Simulation summary

With hybrid DFT (HSE06), we obtain for O₂ as a molecular interstitial in a low-density model of amorphous InGaZnO₄ at 5.53 g/cm³ (void-adjacent site where it sits as triplet O₂ in charge state 0, neither O bonded to a metal) (remark: a learned potential made the glass; not checked against measurements, and a related check on crystals missed; one site in one model) an effective electron–electron correlation energy U of 0.36 eV.

Calculations on a regular C-C bond near the interface of SiO2 on the polar faces of 4H-SiC (model 4) (1.1 Å into the 4H-SiC from interface 1, the Si face, (0001), of 4H-SiC against SiO2, at a site bonded to 1 C + 3 Si) with TASK (remark: one site in one model; the defect moves or rebonds away from this site; the same calculation in HSE06 missed its lab check) yield an effective Hubbard correlation energy U of the defect at charge +1 of -2.39 eV and an effective Hubbard correlation energy U of the defect at charge 0 of 5.52 eV.

With hybrid DFT (HSE06), we obtain for Zn substituting for Hf near the a-HfO₂/a-In₃GaZn₂O₈ interface (5.8 Å deep in the a-HfO₂ layer measured from interface 2, bonded to 6 O) (remark: one site in one model; this method missed its lab check) an effective Hubbard correlation energy U of the defect at charge -1 of -0.25 eV.

With DD-PBE0, we obtain for interstitial O in amorphous In-Ga-Zn oxide (In:Ga:Zn = 3:1:1) (at a site where it rests at charge 0 as a peroxide ion, with O bonded to Ga at 1.95 Å, Zn at 2.14 Å, In at 2.30 Å, and O bonded to Zn at 2.09 Å, In at 2.26 Å, In at 2.43 Å) (remark: a learned potential made the glass; not checked against measurements, and a related check on crystals missed; a single hole may be bound too weakly; one site in one model; includes a lasting rearrangement of the glass) an effective electron–electron correlation energy U of -0.78 eV.

With HISS, we obtain for interstitial O₂ in a-InGaZnO with In:Ga:Zn = 4:2:3 (void-adjacent site where it sits as triplet O₂ in charge state 0, one O not bonded to any metal, the other bonded to In at 2.58 Å) (remark: a learned potential made the glass; not checked against measurements, and a related check on crystals missed; one site in one model) an effective electron–electron correlation energy U of 0.27 eV.

Calculations on N-doped amorphous In-Zn-O (one N_O, In:Zn = 2:1) (O site, d(O–Zn) = 1.96, 2.04 Å and d(O–In) = 2.13, 2.20 Å in the pristine structure) with HISS (remark: a learned potential made the glass; not checked against measurements, and a related check on crystals missed; a single hole may be bound too weakly; one site in one model) yield an effective electron–electron correlation energy U of -0.31 eV.

With DFT (r2SCAN), we obtain for an O vacancy near the interface of SiO₂ on Si-strained Si₀.₇₅Ge₀.₂₅(110) (5.5 Å deep in the a-SiO₂ layer measured from interface 2, bonded to 2 Si) (remark: one site in one model; not converged with the cell's size; the same calculation in HSE06 missed its lab check) an effective Hubbard correlation energy U of the defect at charge +1 of -1.14 eV.

Calculations on oxygen vacancy (V_O) close to the interface between amorphous SiO₂ and amorphous InGaZnO₄ (model 2) (interface 1, depth 1.2 Å into a-InGaZnO₄, CN(In) = 1, CN(Zn) = 2) with DFT (r2SCAN) (remark: one site in one model; the defect moves or rebonds away from this site; a nearby site is lower; not converged with the cell's size; a lower structure may be missing; the same calculation in HSE06 missed its lab check) yield an effective Hubbard correlation energy U of the defect at charge +1 of -0.52 eV.